{"compound": "monoclinic (P21/c) Hf0.5Zr0.5O2 with Pb on 9.38% of the cation sites and compensating vacancies on 4.69% of the O sites", "system": "stress-free, one quasi-random Zr15Hf14Pb3O61 cell", "method": "DFT-LDA", "remark": "not checked against measurements", "tr(ε∞)/3": 5.32}
{"compound": "surface reaction Co(CH₂CHCH₂)(CO)₃_ads → Co(CH₂CHCH₂)(CO)₂_ads + CO_ads on CoSi₂(111), Si termination", "method": "harmonic transition-state theory on rev-vdW-DF2", "remark": "this method missed its lab check on barriers; an adsorbed state has a lower form, perhaps behind a barrier", "log10(k1/s⁻¹), forward step, T = 200 °C": 8.4, "log10(k1/s⁻¹), forward step, T = 300 °C": 8.9, "log10(k1/s⁻¹), forward step, T = 400 °C": 9.2}
{"compound": "amorphous Si₃N₄ film surface with NH₂ and NH site densities of 4.3 and 4.3 nm⁻², respectively", "system": "reaction [C2H3O2]* + Ru(PhEt)(Et-chd) → [C2H3O2]Ru(PhEt)* + Et-chd (Ru(PhEt)(Et-chd) = (1-ethyl-1,4-cyclohexadiene)(ethylbenzene)ruthenium) at a full inhibitor layer of acetic acid (bound by AcOH + NH2* → C2H3O2* + NH3; 4.3 per nm²), 1.16 nm² of surface per supercell", "method": "ωB97M-V//r2SCAN+rVV10", "remark": "not checked against measurements; from a constrained structure, not a true saddle; its edge-sharing tetrahedra may be unusually reactive; one patch of a glass that a learned potential made; the products lie above the transition state; the slab has a lower form", "transition-state energy relative to the separated reactants [eV]": 1.54}
{"compound": "Si(100)-(2×1):Cl with one Cl per dimer atom", "system": "reaction Cl* + PH2(tBu) → PH(tBu)* + HCl (PH2(tBu) = (tert-butyl)phosphine), 1.18 nm² of surface per supercell", "method": "rev-vdW-DF2//r2SCAN+rVV10", "remark": "r2SCAN+rVV10 missed its lab check on barriers; a higher saddle may lie on the way; the saddle may be that of another motion", "reaction barrier from the adsorbed state [eV]": 1.08, "transition-state energy relative to the separated reactants [eV]": 0.81}